First-principles data

## PtNi3 (No. 166), (11-20) facet, 6.5 Å slab
PBEsol results
surface energy: 2.37 J/m2

## CoK2S2 (Ibam), rubidium on the potassium site, site fraction 1/12
r²SCAN+rVV10 results
remark: not the ground state; doubtful: it includes the strain energy of another functional's geometry
energy of substitution: 0.03 eV